DFT results

- double perovskite CeIrO6Sr2: r2SCAN one-dimensional r.m.s. amplitude of vibration of strontium atoms at 0 K 0.043 angstrom, one-dimensional r.m.s. amplitude of vibration of cerium atoms at 0 K 0.030 angstrom, one-dimensional r.m.s. amplitude of vibration of iridium atoms at 0 K 0.025 angstrom, one-dimensional r.m.s. amplitude of vibration of oxygen atoms at 0 K 0.060 angstrom
- Ca2Cr2O7 (P-1): r2SCAN+U one-dimensional r.m.s. amplitude of vibration of calcium atoms at 0 K 0.052 angstrom, one-dimensional r.m.s. amplitude of vibration of chromium atoms at 0 K 0.039 angstrom, one-dimensional r.m.s. amplitude of vibration of oxygen atoms at 0 K 0.062 angstrom
- Ti11Se4 (C2/m): r2SCAN one-dimensional r.m.s. amplitude of vibration of titanium atoms at 0 K 0.043 angstrom, one-dimensional r.m.s. amplitude of vibration of selenium atoms at 0 K 0.036 angstrom
- NiO6ScSr3 (C2/c): r2SCAN+U one-dimensional r.m.s. amplitude of vibration of strontium atoms at 0 K 0.038 angstrom, one-dimensional r.m.s. amplitude of vibration of nickel atoms at 0 K 0.035 angstrom, one-dimensional r.m.s. amplitude of vibration of scandium atoms at 0 K 0.039 angstrom, one-dimensional r.m.s. amplitude of vibration of oxygen atoms at 0 K 0.057 angstrom